Crystal & Space group & System & Theory & Remark & Result \\
\hline
zinc blende niobium(III) nitride & F$\bar{4}$3m, cubic & - & LDA & - & DOS within ~0.2 eV of E$_{F}$ 0.657 states/eV per atom; average v$_{F}$ 3.960 10⁵ m/s \\
LaZn2Pt3 & Cmmm & +1.6% uniaxial strain along [010] & r²SCAN & doubtful: the k-mesh, or the interpolation on it, may be too coarse & DOS within ~0.2 eV of E$_{F}$ 0.488 states/eV per atom \\
PtPdNi$_{2}$ intermetallic & C2/m, monoclinic & - & PBEsol & - & DOS within ~0.2 eV of E$_{F}$ 1.481 states/eV per atom; average v$_{F}$ 2.600 10⁵ m/s; DOS spin polarization near E$_{F}$ -70.47 %; largest local spin magnetic moment μ$_{spin}$ 0.833 μ_B \\
molybdenum rhenium sulfide MoReS$_{4}$ & Cm, monoclinic & uniaxial strain ε = +1.2% along [010] & PBEsol & - & DOS within ~0.2 eV of E$_{F}$ 0.472 states/eV per atom \\
NbMoC2 & Pmm2 & +1% biaxial strain in the (001) plane & LDA & - & DOS within ~0.2 eV of E$_{F}$ 0.619 states/eV per atom; average v$_{F}$ 3.754 10⁵ m/s; strain energy per atom 4.861 meV atom⁻¹; direction-averaged in-plane stress σ$_{ip}$ (positive for tension) 6.948 GPa \\
ZrTiSiGe & Pm, monoclinic & at 9 GPa & PBEsol & - & DOS within ~0.2 eV of E$_{F}$ 0.253 states/eV per atom \\
NbMoS3Se & - & sheet, +0.5% biaxial strain in its plane & AM05 & - & DOS within ~0.2 eV of E$_{F}$ 0.553 states/eV per atom \\
Ni$_{2}$AuSn intermetallic & Fm$\bar{3}$m, cubic & - & SCAN & - & DOS within ~0.2 eV of E$_{F}$ 0.494 states/eV per atom; average v$_{F}$ 7.163 10⁵ m/s \\
Hf$_{2}$Ti$_{3}$CN$_{4}$ & C2/m, monoclinic & - & LDA & - & DOS within ~0.2 eV of E$_{F}$ 0.357 states/eV per atom \\
Al$_{2}$WMo intermetallic & C2/m, monoclinic & +2% biaxial (001) strain at constant perpendicular cell length & r²SCAN & - & DOS within ~0.2 eV of E$_{F}$ 0.486 states/eV per atom; average v$_{F}$ 6.579 10⁵ m/s; strain energy per atom 17.58 meV atom⁻¹; direction-averaged in-plane stress σ$_{ip}$ (positive for tension) 8.945 GPa \\
Hf2GeSi3 & C2 & - & PBEsol & - & DOS within ~0.2 eV of E$_{F}$ 0.306 states/eV per atom \\
CdGeAs$_{4}$C$_{2}$ & P$\bar{6}$m2, hexagonal & - & PBE & - & DOS within ~0.2 eV of E$_{F}$ 0.373 states/eV per atom \\
hafnium zirconium titanium silicide HfZrTi$_{2}$Si$_{4}$ & Pm, monoclinic & - & r²SCAN & - & DOS within ~0.2 eV of E$_{F}$ 0.252 states/eV per atom \\
TiFe3O6 & R3 & - & PBEsol & - & DOS within ~0.2 eV of E$_{F}$ 0.560 states/eV per atom; DOS spin polarization near E$_{F}$ -88.62 %; largest local spin magnetic moment μ$_{spin}$ 3.682 μ_B \\
hafnium vanadium nitride HfVN$_{2}$ & P$\bar{6}$m2, hexagonal & - & PBEsol & - & DOS within ~0.2 eV of E$_{F}$ 0.465 states/eV per atom; average v$_{F}$ 3.072 10⁵ m/s \\
molybdenum niobium sulfide MoNbS$_{4}$ & P$\bar{6}$m2, hexagonal & - & LDA & - & DOS within ~0.2 eV of E$_{F}$ 0.454 states/eV per atom; isotropic shear modulus μ (Hill approximation) 38.63 GPa; Young's modulus (Voigt–Reuss–Hill average) 96.75 GPa; elastic stiffness coefficient c$_{11}$ 215.7 GPa; elastic stiffness coefficient c$_{12}$ 66.21 GPa; elastic stiffness coefficient c$_{13}$ 11.96 GPa \\